r²SCAN predicts that a calcium substitutional on silicon in β-Si₃N₄ (charge state -2) has a Ca displacement from the ideal lattice site of 0.19 angstrom.
r²SCAN gives Ca on Ga's site in ZnInGaO4 [R3m] (ordered model, charge -1) a Ca displacement from the ideal lattice site of 0.06 angstrom.
r²SCAN predicts that a calcium substitutional on silicon in 4H-SiC (4H structure, k site of the Si sublattice, defect charge -2) has a Ca displacement from the ideal lattice site of 0.05 angstrom.